Compound	Symmetry	Functional	Result
C₆H₈Cl₂N₂Pt	P2/c	r2SCAN+rVV10	calculated direct gap Eg,dir with spin-orbit coupling included 1.73 eV
MnOF₃	C2/c	r2SCAN+U+rVV10	electric field gradient Vzz at O 14.4 ×10²¹ V/m²; η of the EFG at O 0.04; magnitude of CQ(O) 8.90 MHz; position of the highest-frequency peak in the oxygen NQR spectrum 2.67 MHz